Simulation summary

Q: What does r²SCAN give for LaReOs3As12 [R-3, no. 148]?
A: The net moment is 0.10 μB/atom.

Q: What does PBE give for VCr4ReAs2 [P-4m2, no. 115]?
A: The shear modulus is 108 GPa and the Young's modulus is 282 GPa.

Q: What does r2SCAN+D4 give for HfONH [Pnma]?
A: The volume is 9.2 Å³/atom.

Task: estimate the r2SCAN+rVV10 result for ThCl4 [I41/amd] (no spin).
Answer: energy of formation -2.58 eV/atom
Experimentally, ThCl4 (I41/amd) has a formation enthalpy of -284.5 kcal/mol (298 K, solution calorimetry).

Q: What does r2SCAN+rVV10 give for Ba(OH)F·H2O [Cm, no. 8]?
A: The energy of formation is -2.01 eV/atom.

Q: What does HSE06+D3 give for PdPtI4 [R-3]?
A: The energy of formation is -0.17 eV/atom.

Task: estimate the r²SCAN result for NaTaF6 [R-3, no. 148].
Answer: net moment 0.00 μB/atom

Task: estimate the PBE result for LiBeP [P4/nmm, no. 129].
Answer: bulk modulus 63 GPa

Q: What does r2SCAN+U+rVV10 give for KMnI3 [Pnma, no. 62]?
A: The energy of formation is -1.16 eV/atom.

Task: estimate the G0W0 with the Wannier-Mott model (from r2SCAN) result for LuN [Fm-3m, no. 225] (remark: with the Wannier-Mott model standing in for that equation, estimated for the indirect exciton, with the direct one at 1.50 eV).
Answer: theoretical optical gap by G0W0 and the Bethe-Salpeter equation 0.78 eV
In experiments on it, the band gap is 1.6 eV (rock-salt).

Q: What does HSE06 give for VI2 [Pbcn, no. 60]?
A: The theoretical band gap is 3.09 eV.

Task: estimate the r2SCAN+rVV10 result for NaCuO [I4/mmm, no. 139].
Answer: bulk modulus 55 GPa

Task: estimate the r2SCAN+U result for NiO [P6_3/mmc, no. 194].
Answer: largest altermagnetic splitting 0.15 eV and lead of the best altermagnetic order over the best other 11.2 meV per magnetic atom

Task: estimate the PBE result for K2TiSe3 [Cmc21].
Answer: density 3.23 g/cm³ and cohesive energy 3.73 eV/atom

Q: What does r²SCAN give for Zr2V3Si3B [Cmcm]?
A: The volume is 14.1 Å³/atom.

Q: What does r2SCAN+rVV10 give for WS3 [P2_1/m, no. 11]?
A: The net moment is 0.00 μB/atom.

Q: What does r²SCAN give for SmInSn2 [P4/mmm, no. 123] (remark: 4f levels left out)?
A: The theoretical band gap is 0.00 eV.

Task: estimate the HSE06 result for Cu2HgGeS4 [Pc].
Answer: theoretical least direct gap 1.24 eV
As measured, Cu2HgGeS4 (high-temperature orthorhombic, Pmn21) has a band gap of 1.6 eV.

Task: estimate the HSE06 result for LiY3As2Se2 [R-3m].
Answer: energy of formation -1.84 eV/atom

Task: estimate the r²SCAN result for BiAsO3 [P-1, no. 2].
Answer: energy of formation -1.31 eV/atom

Task: estimate the r²SCAN result for HfNi3B2 [P6_222, no. 180].
Answer: volume 10.2 Å³/atom

Task: estimate the HSE06 result for MgReH9 [P-6, no. 174].
Answer: theoretical band gap 5.90 eV

Q: What does HSE06 give for KCdGeAs2 [P-1, no. 2]?
A: The theoretical band gap is 1.32 eV.

Task: estimate the r²SCAN result for Cs2AgAsBr6 [Fm-3m].
Answer: density 4.68 g/cm³, energy above competing phases 4 meV/atom and cohesive energy 2.67 eV/atom